LiCaB9 in C2/m was studied in r2SCAN, where its shear modulus equals 81 GPa and its elastic modulus equals 204 GPa.
Within r2SCAN, Bi11InPd6 in Pmm2, orthorhombic is found to have a shear modulus of 20 GPa and an elastic modulus of 55 GPa.
Ti5Si2As2 in Cmce, orthorhombic was studied in r2SCAN, where its shear modulus equals 70 GPa and its elastic modulus equals 181 GPa.
Within r2SCAN, RuDySi2 in P2_1/m, monoclinic is found to have a shear modulus of 65 GPa and an elastic modulus of 169 GPa.
Within r2SCAN, Hf2Sc2Ba4O11 in I4/mmm, tetragonal is found to have a shear modulus of 73 GPa and an elastic modulus of 187 GPa.
Within r2SCAN, Al26Ti13Li in Pmmm, orthorhombic is found to have a shear modulus of 85 GPa and an elastic modulus of 204 GPa.
Within r2SCAN+rVV10, In32GeBi30Te in Pmm2, orthorhombic is found to have a shear modulus of 14 GPa and an elastic modulus of 38 GPa.
Within r2SCAN, Zr2MoAl3 in Cmcm is found to have a shear modulus of 84 GPa and an elastic modulus of 209 GPa.